* monoclinic Sn$_{2}$Pb$_{3}$S$_{3}$TeSe (Cm): PBEsol density 7.199 g cm⁻³, mean distance to the closest neighbouring atom 2.930 Å, length of lattice vector a 34.65 Å, cell length b 4.235 Å, unit-cell edge length c 7.322 Å, cell angle beta (conventional cell) 93.86 degrees